{"compound": "amorphous HfO2 with 6.7 OH per nm²", "system": "trimethylgallium adsorbed on a full inhibitor layer of (dimethylamino)trimethylsilane (bound by SiMe3(NMe2) + H* → SiC3H9* + C2H7N; 2.5 per nm²), less one molecule per cell,, 1.19 nm² cell", "method": "transition-state theory on optB88-vdW//r2SCAN+rVV10", "remark": "not checked against measurements; one patch of a glass that a learned potential made; with estimated vibrations", "Ea(molecular desorption, 250 °C) in the Arrhenius rate law [eV]": 1.09, "log10(k_des/s⁻¹) for molecular desorption at 150 °C": 6.6, "log10(k_des/s⁻¹) for molecular desorption at 250 °C": 9.1, "log10(k_des/s⁻¹) for molecular desorption at 350 °C": 10.7}
{"compound": "TiN(111) terminated by a full O overlayer where the next N plane would sit, with one H per three O", "system": "bis(tert-butylimido)bis(dimethylamido)molybdenum adsorbed, supercell area of 1.62 nm²", "method": "transition-state theory on r2SCAN+rVV10", "remark": "not checked against measurements", "Ea(molecular desorption, 250 °C) in the Arrhenius rate law [eV]": 1.36, "log10 of the desorption prefactor of the molecularly adsorbed species in s⁻¹ at 250 °C": 20.4, "log10(k_des/s⁻¹) for molecular desorption at 150 °C": 4.2, "log10(k_des/s⁻¹) for molecular desorption at 250 °C": 7.3, "log10(k_des/s⁻¹) for molecular desorption at 350 °C": 9.4, "log10(k_des/s⁻¹) for molecular desorption at 450 °C": 10.9}